Simulation summary

PbSnSTe (space group R3m) by revTPSS (remark: doubtful: the gap is so narrow that the bands may be inverted) → effective mass of electrons 0.12 m_e
theta-TaN (space group P-6m2), (11-20) surface, 4.4 Å film by r2SCAN → E_vac − E_F 4.25 eV; vs observed: TaN (phase not stated): work function = 4.3 eV (film, approximate, gate metal)
zinc monoselenide (ZnSe) by PBEsol → calculated E_gap 1.23 eV; vs observed: band gap = 2.8 eV (0 K)
GaSb (space group Cmc21), under -1% of biaxial strain in the (10-10) plane by PBE → calculated electronic gap between occupied and empty levels 0.060 eV
tetragonal gamma-lithium metaaluminate (001) surface, 9.4 Å slab by PBE+D3(BJ) → ionization potential 6.29 eV
monoclinic NbS4W (space group Pm, No. 6), 2D sheet, 1-layer by PBE+D3(BJ) → E_vac − E_F 5.88 eV
GaAl3 (space group C2/m), B substituting for Ga, 1 in 9 by PBE → ΔE_sub 1.85 eV
gadolinium(III) oxide (Gd2O3), (0001) slab, t ≈ 12 Å, outermost O atoms replaced with Se by PBEsol → E_vac − E_CBM 5.53 eV